First-principles data

* CsN15Sc4Zr8 (C2/m): r²SCAN density 4.87 g/cm³, energy above competing phases 19 meV/atom, cohesive energy 6.61 eV/atom
* Pm-3m KMgF3(100) on P-3m1 MgAl2C2(0001): r2SCAN+rVV10 with HSE06 band edges valence offset (film less substrate) -6.44 eV, conduction offset (film less substrate) 0.834 eV
* Fm-3m K2S(111) on R-3m AgScO2(01-12): r2SCAN+rVV10 with HSE06 band edges valence offset (film less substrate) 0.581 eV, conduction offset (film less substrate) 0.414 eV
* NiAs on Cd2SeTe(001): r²SCAN interface energy 0.890 J/m²
* Sc3Bi (Pm-3m): r2SCAN+rVV10 formation energy -0.43 eV/atom
* In0.9375Ga0.0625As/In0.3125Ga0.6875Sb on In0.875Al0.125As(001): HSE06 + SOC electron barrier from the first layer into the second 0.848 eV, hole barrier from the first layer into the second -0.787 eV, computed first layer's gap 0.322 eV, computed second layer's gap 0.383 eV
* Ba3V2O8(01-12) covered by GaAs(110): r2SCAN+rVV10 work of separation 0.868 J/m², shortest distance across 2.02 Å, interface dipole 2.06 eV
* AlSb(111)B covered by Co2Si(101), fit 2: r2SCAN+rVV10 (remark: this method failed a lab check: work of separation) work of separation 2.95 J/m²
* V3Si on InAlAs2(001): r²SCAN interface energy 1.21 J/m²
* KMgF3(100)/Ba2MgWO6(100) junction: r2SCAN+rVV10 with HSE06 band edges valence offset (film less substrate) -3.21 eV, conduction offset (film less substrate) 2.30 eV
* TiNBr/GeS vdW heterojunction: r2SCAN+rVV10 (remark: unreliable, as it has next to no gap) binding energy 13.5 meV/Å², spacing 3.36 Å, interface dipole 0.279 eV
* ZnSiN2(010) covered by TmIn3(100): r2SCAN+rVV10 shortest distance across 2.17 Å, interface dipole -0.908 eV
* interface of Cd0.4375Zn0.5625Te with Mg0.9375Zn0.0625Te (substrate: Zn0.1875Cd0.8125Te(001)): HSE06 + SOC electron barrier from the first layer into the second 0.699 eV, hole barrier from the first layer into the second 0.758 eV, computed first layer's gap 1.43 eV, computed second layer's gap 2.88 eV
* Gd2O3(110)/SiGe(110) junction: r2SCAN+rVV10 with HSE06 band edges (remark: 4f levels left out) valence offset (film less substrate) -3.89 eV, conduction offset (film less substrate) 0.489 eV
* Ni3ZnAl6 (P-3m1): r²SCAN bulk modulus 131 GPa
* ZrSe2/MoSeS vdW heterojunction: r2SCAN+rVV10 with HSE06 band edges electron barrier from the lower sheet into the upper -0.547 eV
* CaMg2N2(0001)/cubic GaN(111)B junction, fit 3: r2SCAN+rVV10 with HSE06 band edges valence offset (film less substrate) -1.20 eV, conduction offset (film less substrate) -0.896 eV
* interface of PbTi0.5Zr0.5O3 with SrSnO3 (substrate: BaSnO3(001)): a dielectric-dependent hybrid + SOC hole barrier from the first layer into the second 1.38 eV, computed first layer's gap 3.09 eV, computed second layer's gap 3.93 eV
* 1L MoSi2N4/TiS2 interface: r2SCAN+rVV10 unrelaxed work of separation 0.300 J/m², spacing 3.26 Å, work function of the contact 5.92 eV, change of vacuum level on adding the sheet -0.494 eV
* CuInO2(01-12) covered by BaS(100): r2SCAN+rVV10 work of separation 0.763 J/m², shortest distance across 2.62 Å, interface dipole -1.19 eV
* P42/mnm SnO2(100) on P21 Te2O5(100), fit 2: r2SCAN+rVV10 work of separation 1.58 J/m², shortest distance across 1.88 Å, interface dipole -0.373 eV
* hexagonal WC (P-6m2), partner: Ni(001): r²SCAN work of adhesion to Ni(001) by r2SCAN 4.97 J/m²
* P6/mmm NbAu2(11-20) on F-43m BeTe(110): r2SCAN+rVV10 (remark: this method failed a lab check: work of separation) work of separation 1.55 J/m²
* interface of Ca0.5Pb0.5Zr0.5Ge0.5O3 with LaSc0.5Al0.5O3 (substrate: Ca0.5Pb0.5Zr0.5Ge0.5O3(001)): a dielectric-dependent hybrid + SOC hole barrier from the first layer into the second 1.07 eV, computed first layer's gap 4.44 eV, computed second layer's gap 6.38 eV